{"compound": "La2Si2O7 (amorphous)", "system": "reaction La-O + H2 → La-H + H-O of one molecule with one La-O bond, for one 2.53 Å bond chosen as representative, with 8 O around the La under attack and 4 La around the leaving O, at 93°, 103° and 111° to the bond", "method": "PBE0-D3(BJ) on r2SCAN+rVV10 geometries", "remark": "a learned potential made the glass", "calculated gap of the cell at Γ (before the molecule comes) [eV]": 6.69, "calculated gap of the cell at Γ (with the molecule beside it, before it reacts) [eV]": 6.75, "calculated gap of the cell at Γ (at the transition state) [eV]": 5.46, "calculated gap of the cell at Γ (in the product) [eV]": 5.46}
{"compound": "BSG dielectric containing four boron atoms per 15 silicon atoms (represented by Si30B8O72)", "system": "reaction B-O + H2 → B-H + H-O of one molecule with one B-O bond, for one 1.38 Å B–O bond selected for low product energy, attacked B coordinated by 3 O, leaving O by 2 B, B–O–B angle 130°", "method": "PBE0-D3(BJ) on r2SCAN+rVV10 geometries", "remark": "the glass is a bond-switching model", "calculated gap of the cell at Γ (before the molecule comes) [eV]": 8.28, "calculated gap of the cell at Γ (with the molecule beside it, before it reacts) [eV]": 8.35, "calculated gap of the cell at Γ (at the transition state) [eV]": 7.98, "calculated gap of the cell at Γ (in the product) [eV]": 8.12}
{"compound": "Si4O5N2 (amorphous)", "system": "reaction Si-N + HCl → Si-Cl + H-N of one molecule with one Si-N bond, cleavage of one typical 1.71 Å bond between the attacked Si (bonded to 1 O, 3 N) and N (bonded to 3 Si, at 113° and 119° to the cleaved bond)", "method": "PBE0-D3(BJ) on r2SCAN+rVV10 geometries", "remark": "a learned potential made the glass; the highest of 2 saddles; the attacked bond doesn't fully break", "calculated gap of the cell at Γ (at the transition state) [eV]": 5.69}
{"compound": "ZnSnO3 (amorphous)", "system": "reaction Sn-O + NH3 → Sn-NH2 + H-O of one molecule with one Sn-O bond, scission of one typical 2.04 Å bond, first shell of attacked Sn: 6 O, of departing O: 2 Sn + 1 Zn, O-centered angles involving this bond 127° and 128°", "method": "PBE0-D3(BJ) on r2SCAN+rVV10 geometries", "remark": "a learned potential made the glass; a higher saddle may lie on the way", "calculated gap of the cell at Γ (at the transition state) [eV]": 3.29}